DFT results

LAK on r²SCAN geometries run on non-crystalline InGaZnO₄, O atom (bonded to 2 In and 1 Ga; 3.14 Å from the defect) at an O vacancy holding two H (charge 0; as two H on metals; the missing O was bonded to 2 In and 1 Zn; nearest metals In at 2.0 Å, In at 2.4 Å, Zn at 3.2 Å, Ga at 3.3 Å and Ga at 3.6 Å) (remark: such values missed their lab check; a learned potential made the glass) finished: oxygen-17 quadrupolar coupling C_Q = 4.03 MHz
LAK on r²SCAN geometries run on In-Ga-O in the amorphous phase (In:Ga at. ratio 3:1), O atom (bonded to 3 In and 1 Ga; 3.40 Å from the defect) at an O vacancy (charge +2; the missing O was bonded to 1 In and 2 Ga; nearest metals Ga at 2.1 Å, In at 2.3 Å, Ga at 2.8 Å, In at 3.4 Å and Ga at 3.4 Å) (remark: such values missed their lab check; a learned potential made the glass; includes a lasting rearrangement of the glass) finished: oxygen-17 quadrupolar coupling C_Q = -2.81 MHz
HSE06 on r²SCAN geometries run on amorphous InGaZnO_x (In/Ga/Zn molar ratio 1/1/2), O atom (bonded to 2 Ga and 1 Zn; 2.84 Å from the defect) at an O vacancy holding one H (charge +1; as H on metal; the missing O was bonded to 2 Ga and 1 Zn; nearest metals Ga at 1.8 Å, Ga at 2.1 Å, Ga at 3.2 Å, Zn at 3.4 Å and Zn at 3.4 Å) (remark: such values missed their lab check; a learned potential made the glass; includes a lasting rearrangement of the glass) finished: oxygen-17 quadrupolar coupling C_Q = -5.87 MHz
HSE06 on r²SCAN geometries run on amorphous In-Zn oxide (In:Zn = 5:1), O atom (neighbours In at 2.06 Å (which has 5 O), In at 2.16 Å (5 O), In at 2.32 Å (6 O); 2.36 Å from the defect) at an O vacancy (charge +2; the missing O was bonded to 4 In; nearest metals In at 2.1 Å, In at 2.2 Å, In at 2.4 Å, In at 2.8 Å and In at 3.6 Å) (remark: such values missed their lab check; a learned potential made the glass; the sign means little, as η is near 1) finished: oxygen-17 quadrupolar coupling C_Q = 5.43 MHz, ηQ = 0.91
HSE06 on r²SCAN geometries run on In-Ga-O in the amorphous phase (In:Ga at. ratio 1:1), O atom (bonded to 1 In and 2 Ga; 2.90 Å from the defect) at interstitial H (charge +1; as a hydroxyl; nearest metals Ga at 2.4 Å, Ga at 2.5 Å, In at 2.5 Å, In at 2.6 Å and Ga at 3.1 Å) (remark: such values missed their lab check; a learned potential made the glass) finished: oxygen-17 quadrupolar coupling C_Q = 5.35 MHz
HSE06 on r²SCAN geometries run on In-Zn-O in the amorphous phase (In:Zn at. ratio 1:5), O atom (bonded to 1 In and 2 Zn at 1.92 to 2.11 Å), melt-quench model no. 1, without defects (remark: such values missed their lab check; a learned potential made the glass) finished: oxygen-17 quadrupolar coupling C_Q = 4.06 MHz
r²SCAN with semicore states run on amorphous InGaZnO_x (In/Ga/Zn molar ratio 1/2/1), O atom (bonded to 1 In and 2 Ga at 1.85 to 2.08 Å), melt-quench model no. 3, without defects (remark: such values missed their lab check; a learned potential made the glass) finished: oxygen-17 quadrupolar coupling C_Q = 4.84 MHz
HSE06 on r²SCAN geometries run on amorphous In-Ga-Zn oxide (In:Ga:Zn = 10:1:1), O atom (neighbours In at 2.08 Å (which has 6 O), In at 2.18 Å (6 O), In at 2.26 Å (6 O), In at 2.63 Å (5 O); 2.6 Å from the defect) at an O vacancy (charge 0; the missing O was bonded to 2 In and 1 Zn; nearest metals In at 1.7 Å, In at 1.9 Å, Zn at 2.1 Å, In at 3.4 Å and In at 3.5 Å) (remark: such values missed their lab check; a learned potential made the glass; it may ionize in a larger cell) finished: oxygen-17 quadrupolar coupling C_Q = 1.13 MHz, ηQ = 0.38
HSE06 on r²SCAN geometries run on amorphous In-Ga oxide (In:Ga = 1:5), O atom (bonded to 1 In and 2 Ga; 3.21 Å from the defect) at an O vacancy holding one H (charge -1; as H on metal; the missing O was bonded to 1 In and 2 Ga; nearest metals Ga at 1.9 Å, In at 2.0 Å, Ga at 2.4 Å, Ga at 3.4 Å and Ga at 3.6 Å) (remark: such values missed their lab check; a learned potential made the glass; metals trap two of the electrons, and in HSE06 such forms are almost never as stable as charge +1) finished: oxygen-17 quadrupolar coupling C_Q = 5.77 MHz
LAK on r²SCAN geometries run on In-Zn-O in the amorphous phase (In:Zn at. ratio 1:3), O atom (bonded to 3 In and 2 Zn; to 2 In and 2 Zn without the defect; 3.72 Å from the defect) at an O vacancy holding one H (charge -1; as H on metal; the missing O was bonded to 3 In and 1 Zn; nearest metals In at 1.7 Å, Zn at 2.0 Å, Zn at 2.2 Å, Zn at 2.7 Å and Zn at 3.0 Å) (remark: such values missed their lab check; a learned potential made the glass; it may ionize in a larger cell; metals trap two of the electrons, and in HSE06 such forms are almost never as stable as charge +1) finished: oxygen-17 quadrupolar coupling C_Q = -1.36 MHz
LAK on r²SCAN geometries run on amorphous InGaZnO_x (In/Ga/Zn molar ratio 2/2/1), O atom (bonded to 2 Ga and 1 Zn at 1.82 to 1.99 Å), melt-quench model no. 4, without defects (remark: such values missed their lab check; a learned potential made the glass) finished: oxygen-17 quadrupolar coupling C_Q = 4.82 MHz
HSE06 on r²SCAN geometries run on amorphous InGaZnO_x (In/Ga/Zn molar ratio 5/1/3), O atom (of a hydroxyl; neighbours Ga at 1.96 Å (which has 4 O), In at 2.27 Å (6 O), In at 2.30 Å (6 O); H at 1.001 Å; 1.0 Å from the defect) at interstitial H (charge +1; as a hydroxyl; nearest metals Zn at 2.4 Å, In at 2.6 Å, Ga at 2.6 Å, In at 2.8 Å and In at 3.1 Å) (remark: such values missed their lab check; a learned potential made the glass) finished: oxygen-17 quadrupolar coupling C_Q = -4.85 MHz, ηQ = 0.20